Simulation summary

Within rev-vdW-DF2, the band of the O-H stretch of weakly hydrogen-bonded OH bonded to Hf and Si (one mode per cell) at the reacting site after the step O-HfI3* + H2S → O-HfI2(SH)* + HI (earlier: HfI4 binds at O-H and loses I as HI) on (101) surface of α-cristobalite SiO₂ with 4.9 Q³ silanols/nm² (1.6 nm² cell) (remark: such values missed their lab check in r2SCAN+rVV10; the product may have lower forms) is found to have a ν̃_harm of 3461 cm^-1.